{"formula": "Q³ α-cristobalite SiO2(101) surface (4.9 SiOH nm⁻²)", "case": "band of the umbrella of CH3 bonded to O (one mode per cell) at the reacting site after the step O-H* + SiMe3(OMe) → O-SiMe2(OMe)* + CH4, cell area 1.6 nm²", "xc": "r2SCAN+rVV10", "remark": "not checked against measurements; the product may have lower forms", "absolute IR intensity A per cell (E-field perpendicular to the surface) [km/mol]": 0.3}